Computed values

tetragonal Sc4In2O [#139] / r2SCAN+rVV10 / shear modulus G 44 GPa / modulus of elasticity 113 GPa
tetragonal CsK2PdF5 [#127] / r2SCAN+rVV10 / volume per atom 17.9 Å³ per atom
orthorhombic GdNiZn [#62] / r2SCAN (remark: the magnetic order is undecided) / magnetic moment per atom 0.00 Bohr magnetons per atom
Th2Zn17-type Sm2Fe15Al2 [R-3m], (21-31) surface / r2SCAN / surface energy σ 1.94 J/m2